Formula  Space group  System  Method  Remark  Result
NiPd4Ru4  I4/mmm  +3% axial strain in the [001] direction  r²SCAN  doubtful: two programs disagree under PBEsol  extinction coefficient at 589 nm 5.699
CsBrI6  R-3m  -  DD-RSH-CAM  doubtful  extinction coefficient at 589 nm 0.000
InTlTi6N2  P4/mmm  -  GGA-PBEsol  doubtful: two programs disagree under PBEsol  extinction coefficient at 589 nm 3.024
Ag2BeGeS4  I-4  -  r²SCAN  doubtful: two programs disagree under PBEsol  extinction coefficient at 589 nm 0.047
Sc3SbSe2Te4  Pm  -  BEEF-vdW  doubtful  extinction coefficient at 589 nm 1.995
NbCo2Ag  Fm-3m  -  GGA-PBEsol  doubtful: two programs disagree under PBEsol  extinction coefficient at 589 nm 3.388; extinction coefficient at 193 nm 1.803
trirutile VTa2O6  -  under biaxial strain of +3% in the (001) plane  r²SCAN  not the ground state; doubtful: two programs disagree under PBEsol  extinction coefficient at 589 nm 0.887; extinction coefficient at 193 nm 1.235
Ti3Ta2ZrGe2Si  Amm2  -  GGA-PBEsol  doubtful: two programs disagree under PBEsol  extinction coefficient at 589 nm 3.369
Na2TeF6  P-31m  P-31m site ordering, fraction of unlike pairs = 33%  DSH  -  extinction coefficient at 589 nm 0.000
TaAs  Pnma  -  GGA-PBEsol  doubtful: two programs disagree under PBEsol  extinction coefficient at 589 nm 2.210
ordered Ta2Al0.5Ga0.5  Cmmm  -  r²SCAN  doubtful: two programs disagree under PBEsol  extinction coefficient at 589 nm 3.019
GaNiCr4C2  P-6m2  +1.5% axial strain in the [11-20] direction  GGA-PBEsol  doubtful: two programs disagree under PBEsol  extinction coefficient at 589 nm 3.877